Simulation summary

MoSi2 (C11b structure) with Mo replaced by Mn at the (112)[1-10] STGB, with 1.22 solute atoms per square nanometre by DFT-r2SCAN (remark: not checked against measurements) -> segregation energy from the same sort of site in bulk MoSi2 (negative if bound) (most stable site) -0.23 eV